Simulation summary

Mo(110) (clean) vs. a-SiO2 (4.1 OH nm⁻²), initial uptake of dicarbonyl(methylcyclopentadienyl)(nitrosyl)molybdenum with no inhibitor, partial pressure of the precursor: 10 Pa by transition-state theory on rev-vdW-DF2//r2SCAN+rVV10 (no better than guessing on published processes) (remark: this method missed its lab check on sticking probabilities; first steps on ideal surfaces, not a film's selectivity; one patch of a glass that a learned potential made; the slab has a lower form; this approach missed its lab check on selectivity; uptake on Mo(110) may be too high) -> log10 of the uptake rate on Mo(110) over that on SiO2 (150 °C) 15.3, log10 of the uptake rate on Mo(110) over that on SiO2 (250 °C) 13.4, log10 of the uptake rate on Mo(110) over that on SiO2 (350 °C) 12.0